| crystal | space group | system | method | remark | result |
|---|---|---|---|---|---|
| bare monoclinic-phase HfO2 (-111) substrate | - | surface O atom (bonded to 2 Hf, and to Co of the adsorbate; 0.1 Å above the adsorbate-free surface's top heavy atom) beside reacted dicobalt hexacarbonyl tert-butylacetylene (rearranged), adsorbed at a surface density of 0.76 × 10¹⁴ per cm² | r2SCAN ΔSCF on r2SCAN+rVV10 geometries | its lab check passed, but had no case like this; other products may be lower | initial-state part of the O 1s shift (relative to the substrate's own line) -0.38 eV |
| α-AlF3(01-12) with one added AlF3 unit | - | ligand transfer F* + Si(CH3)3(NMe2) → NMe2* + SiF(CH3)3, which hands NMe2 to the added Al atom (originally bonded to 5 F), 1.92 nm² cell | HSE06-D3(BJ)//r2SCAN+rVV10 | not checked against measurements; the product has a lower form | reaction energy (from the separated reactants to the separated products) 0.88 eV; desorption energy of the gaseous product 1.64 eV |
| α-cristobalite SiO2(101) with 4.9 single silanols per nm² | - | loss peak (mostly the O-H stretch of weakly hydrogen-bonded OH bonded to Si; the higher in wavenumber of 2 such) in the infrared difference spectrum (after less before, reacting groups only, field normal to the surface, 20 cm-1 line width) of the step O-HfI3* + NH3 → O-HfI2(NH2)* + HI (earlier: HfI4 binds at O-H and loses I as HI), 1.6 nm² cell | r2SCAN+rVV10 | such values missed their lab check in r2SCAN+rVV10; the product may have lower forms | harmonic wavenumber 3782 cm-1 |
| (001)-oriented SnF4 surface | - | reaction Sn* + 4 F* + 4 C2H6(g) → Sn vacancy + Sn(C2H5)4(g) + 4 HF(g) at a top Sn atom (originally bonded to 6 F), periodic surface cell, 1.65 nm² in area | ωB97M-V//r2SCAN+rVV10 | r2SCAN+rVV10 missed its lab check on which materials etch | overall reaction energy per atom removed 7.39 eV |
| uncoated θ-TaN(0001) whose outermost layer is Ta | - | ordered monolayer of the amine C12H27N (R-NH2 → RNH2*, R = dodecyl) | rev-vdW-DF2 | this kind of calculation missed its lab check | packing density with the lowest energy per molecule (out of 3.84, 4.48 and 5.38) 3.84 molecules/nm² |
| N2* on CO-precovered Ir(111), 7.8 CO nm⁻² | - | slab area 1.03 × 10⁻¹⁴ cm² per cell | rev-vdW-DF2 | this method missed its lab check on clean surfaces | adsorption energy (negative if bound) -0.20 eV; change in adsorption energy from the clean surface (positive if weaker) 0.42 eV |
| Y2Si2O7 glass | - | one Kr atom, at one cell's bottleneck, in a ring of 4 Y, 1 Si and 5 O atoms, centred 1.51 Å from the nearest atom of the undisturbed glass, closest contact Kr to O 2.53 Å | PBE0-D3(BJ) on r2SCAN+rVV10 geometries | not checked against measurements; a learned potential made the glass; bonds of the glass change; counted from a lower form of the glass; a lower path may be missing | barrier to permeation (highest point of the easiest path through the glass, relative to the free gas) 4.52 eV; barrier to diffusion (highest point of the easiest path through the glass, relative to the lowest site) 3.32 eV |
| amorphous Ga-Zn oxide (Ga:Zn = 1:2) | - | Ga atom (neighbours O at 1.80, 1.87, 1.89 and 1.89 Å; nearest metal Zn at 2.96 Å; 3.85 Å from the defect) at interstitial H (charge +1; as a hydroxyl; nearest metals Zn at 2.4 Å, Zn at 2.5 Å, Ga at 2.6 Å, Zn at 2.7 Å and Ga at 3.4 Å) | HSE06 on r2SCAN geometries | such values missed their lab check; a learned potential made the glass; includes a lasting rearrangement of the glass | quadrupole coupling C_Q of ⁷¹Ga -12.5 MHz; field-gradient asymmetry η 0.86 |
| Ba-doped polar orthorhombic HfO2 (Pca2₁) with Ba on 6.25% of cation sites and charge-compensating vacancies on 3.12% of O sites | - | (001) film, εxx = εyy = -2%, single SQS cell (Hf30Ba2O62), lowest unconstrained switching pathway found, 32 f.u. switched | HSE06 on r2SCAN+rVV10 geometries | - | calculated band gap (at the transition state) 5.4 eV |
| CH2* on PhEt-covered Ru(0001) (1.3 PhEt nm⁻²) | - | 1.59 nm² cell, PhEt: ethylbenzene | rev-vdW-DF2 | - | net Bader charge on the adsorbate -0.49 e; work function change on adsorption -0.10 eV; highest harmonic wavenumber of the adsorbate 2936 cm-1 |
| clean GaP(001)-2×4 with mixed dimers | - | reaction Ga(C2H5)3(g) → Ga(C2H5)2* + C2H5* (dissociative adsorption; Ga(C2H5)2 goes to the P atom and C2H5 to the Ga atom) at the two atoms of one dimer (bare Ga and bare P), 2.36 nm² cell | transition-state theory on r2SCAN+rVV10 | this method missed its lab check on barriers | log10 of the rate constant of crossing the barrier in s⁻¹ (from the adsorbed state, 400 °C) 10.0; log10 of the rate constant of crossing the barrier in s⁻¹ (from the adsorbed state, 550 °C) 10.6; log10 of the rate constant of crossing the barrier in s⁻¹ (from the adsorbed state, 700 °C) 11.0 |
| Sb_Sc in ScSi(010) (Sc-terminated, top-plane site) | - | lattice parameters c < a < b, Sb relaxed off-site | BEEF-vdW on rescaled rev-vdW-DF2 geometries | the same calculation in rev-vdW-DF2 missed its lab check on pure metals; metastable, as the impurity lies lower away from the site | substitution energy (Sb taken from gaseous SbH3 minus 3/2 H2, Sc returned to solid Sc) 0.60 eV; segregation energy (from the like site 4.8 Å deep, negative if this site is favored) -1.37 eV |
| cubic Al2La | Fd-3m | interstitial oxygen adjacent to a lanthanum monovacancy (O_i–V_La) | RPBE | not checked against measurements | formation energy relative to that of O's most stable site (extreme Al-rich limit, where a native defect costs no energy) 0.00 eV; formation energy relative to that of O's most stable site (extreme La-rich limit, where a native defect costs no energy) 2.26 eV; formation energy relative to that of O's most stable site (chemical potentials midway between their two extremes) 1.11 eV |
| SiH3 adsorbed on Rh(111) precovered with 1.3 hfac per nm² | - | 1.57 nm² cell, hfac: hexafluoroacetylacetonate | rev-vdW-DF2 | - | shortest bond from adsorbate Si to surface Rh 2.28 Å; shortest bond from adsorbate H to surface Rh 1.61 Å; longest Si-H bond length within the adsorbate 1.90 Å |
| NiSi2 | Fm-3m | La on Ni's site, rich limits set by the pure elements or spontaneous vacancies, ignoring other compounds | PBEsol on r2SCAN geometries | not checked against measurements | solution energy (Ni-rich, La from bulk La) 5.49 eV; solution energy (Si-rich, La from bulk La) 4.13 eV |
| phosphosilicate glass (PSG) with P:Si = 1:8 (Si32P4O74 model) | - | reaction Si-O + H2S → Si-SH + H-O of one molecule with one Si-O bond, one 1.63-Å bond, selected as giving a low product energy, whose attacked Si carries 4 O and whose leaving O carries 2 Si set at 137° to the bond, molecule beside it prior to reaction | r2SCAN+rVV10 | the glass is a bond-switching model | Bader charge of the attacked Si 3.26 e; Bader charge of the leaving O -1.63 e; Bader charge of the molecule's S 0.08 e; Bader charge of the transferred H -0.03 e |